DFT results

r2SCAN molecular dynamics gives one impact of a neutral 5 eV Ar atom on (0001)-oriented graphite (polar angle of incidence 60°, impact parameters of 1.38 Å and 1.31 Å with respect to two first-layer C atoms, surface temperature 0 K) (remark: one trajectory, not a mean) a max. Ar depth relative to the highest host atom (positive below, negative above) of -2.26 Å and a minimum projectile–C distance along the trajectory of 2.50 Å.
r2SCAN molecular dynamics gives one impact of a neutral 25 eV Ar atom on H-terminated Si(100)-(2×1) (one H per dimer atom) (incident along the normal, on a line that passes 1.92 Å from Si 1.2 Å below the top and 0.14 Å from Si 2.5 Å below the top, slab at 0 K) (remark: the slab is thin for this impact; one trajectory, not a mean) a max. Ar depth relative to the highest host atom (positive below, negative above) of 3.83 Å.